Computed values

We ran rev-vdW-DF2 on chd(ads) → cyclo[CH<sub>2</sub>CHCHCHCHCH](ads) + H(ads) on Cl-precovered Rh(111) (6.0 Cl per nm²) (1.01 nm² cell, chd: 1,3-cyclohexadiene) (remark: this method missed its lab check on clean surfaces' barriers; the layer rearranges into a higher form than its reference, and a lower one may exist) and found that its activation barrier relative to the adsorbed reactant is 0.23 eV.